Calculated properties

| Compound | System | Functional | Remark | Principal ²⁷Al hyperfine value (smallest in size) [MHz] | Principal ²⁷Al hyperfine value (middle in size) [MHz] | Principal ²⁷Al hyperfine value (largest in size) [MHz] |
|---|---|---|---|---|---|---|
| w-aluminium nitride | Ir_Al defect, charge 0, spin 1, about C3v symmetry, nucleus: Al with 4 N at 1.85 to 1.89 Å, 3.16 Å from the atom with the most spin, mean of 6 alike | hybrid DFT (HSE06) | the isotropic part lacks core polarization | 5.39 | 6.51 | 7.89 |